We ran HSE12s on TeSe2 [P21, #4] and found that its computed Eg (direct) is 1.688 eV. We ran vdW-DF2 on the silver copper bromide AgCuBr6 [P312, #149] and found that its ΔEf is -0.4 eV per atom. We ran PET-MAD-S 1.6 (machine-learned potential) on intermetallic RuCu3Al3 [R3m, #160] and found that its C44 is 62.82 GPa, its Poisson's ratio (Hill) is 0.296, its longitudinal wave speed cL in a polycrystal is 5.515 km/s, its aggregate shear-wave velocity VS is 2.968 km/s and its elastic-constant Debye temperature TD is 414.8 K. We ran HSE06 on Fe6C3N2 [R-3m] (at 2 GPa) and found that its computed band-gap energy is 0.0 eV. We ran PBEsol on ordered SrTe0.75S0.25 [Pm-3m, #221] (uniaxial strain ε = +2% along [001]) and found that its volume per atom is 35 Å3/atom. When intermetallic AuCu2Sn4 [C2/m, #12] is calculated with r2SCAN, the ⟨dNN⟩ (Au site, 8-fold coordination) is 2.836 Å. We ran PET-OMat-S (machine-learned potential) on rock-salt tantalum monocarbide [Fm-3m, #225] (biaxially strained by -3.6% in the (111) plane, cell otherwise fixed) and found that its E_strain is 73.66 meV atom⁻¹ and its avg. in-plane stress (+ = tension) is -30.96 GPa. When the thallium cobalt fluoride TlCoF6 [R-3, #148] is calculated with r2SCAN, the net magnetic moment μ is 0.5 μB/atom. We ran PET-OMat-S (machine-learned potential) on LaYFe2CGe2 [Cm, #8] (uniaxial strain ε = -0.5% along [100]) and found that its volume per atom is 17 Å3/atom. When kesterite Cu2ZnSiS4 [I-4] is calculated with PBEsol, the Voigt–Reuss–Hill shear modulus is 37.55 GPa, the Hill-averaged Young's modulus is 98.96 GPa, the C11 is 122.5 GPa, the C12 is 73.03 GPa and the C13 is 75.16 GPa. When PoCl2 [Fm-3m, #225] is calculated with r²SCAN+SOC (remark: doubtful: it includes the strain energy of another functional's geometry), the ΔE relative to P4/mmm is -68.78 meV atom⁻¹. When CdZn7O8 [P3m1] is calculated with PBEsol, the harmonic mean of the directional hole effective masses is 0.305 m₀.